* gaseous SnEt3, name: triethyltin: ωB97X-D3(BJ) net Hirshfeld charge on the Sn atom 0.34 e, stockholder (Hirshfeld) charge on each ethyl ligand -0.11 e, spin population (Hirshfeld) of the tin atom 0.72, Hirshfeld spin population on each ethyl ligand 0.09